B6N5P [R3], -2.4% biaxial strain in the (0001) plane by GFN1-xTB (tight binding) -> hole mass (harmonic mean over directions) 1.001 m_e, energy relative to the unstrained cell 22.25 meV/atom, mean in-plane stress, positive in tension -22.69 GPa
CaO6PbTiZr [Pm, no. 6], +2% biaxial strain in the (010) plane by PBEsol (remark: doubtful) -> hole mass (harmonic mean over directions) 1.828 m_e